Within SG4, a (110) film of Sr4Mg3 (about 9 Å thick, with Zn for the outermost Mg) (remark: doubtful) is found to have a density of states within about 0.2 eV of the Fermi energy of 0.810 states/eV per atom. Within DFT-HSE06, the (10-10) surface of beta-sodium azide (film thickness 10.5 Å) is found to have an E_vac − E_CBM of 2.21 eV. Within DFT-HSE06, the (100) surface of Mo2W3Ta3 [Immm, orthorhombic] (film thickness 8.0 Å) is found to have a density of states within about 0.2 eV of the Fermi energy of 0.718 states/eV per atom. The (010) surface of Bi3PS3 [P21/m, monoclinic] (film thickness 10.2 Å) was studied in DFT-r2SCAN, where its E_vac − E_CBM equals 4.57 eV. Within HISS, the (100) surface of CuAg2SbSe4 [I-42m, tetragonal] (film thickness 8.6 Å) is found to have a density of states within about 0.2 eV of the Fermi energy of 0.462 states/eV per atom. Within BEEF-vdW, the (001) surface of Y3Se2S2 [C2/m, monoclinic] (film thickness 6.8 Å) is found to have a workfunction of 4.01 eV. Zirconium on the yttrium site (14-fold site) in BiZn2Y5 [I4/mcm, tetragonal] (1 out of 20) was studied in HSE12, where its density of states within about 0.4 eV of the Fermi energy equals 0.544 states/eV per atom. Bromine on the sulfur site in La8AsTe4S3 [R-3m, rhombohedral] (1 out of 6) was studied in MACE-MPA-0 (machine-learned potential), where its substitution energy equals 1.48 eV.